Q: What does HSE06 (relaxed in HSE06) give for N_O in a-InGaZnO₄ (O site, original bond lengths Ga–O 1.85 Å, Zn–O 2.05 Å, In–O 2.16 and 2.55 Å) (remark: a learned potential made the glass; not checked against measurements, and a related check on crystals missed; one site in one model)?
A: The (+1/0) defect level below the bottom of the conduction band is 0.88 eV, the (0/-1) defect level below the bottom of the conduction band is 0.86 eV, the (+1/-1) defect level above the top of the valence band is 1.53 eV, the (+1/0) defect level above the top of the valence band is 1.52 eV and the (0/-1) defect level above the top of the valence band is 1.54 eV.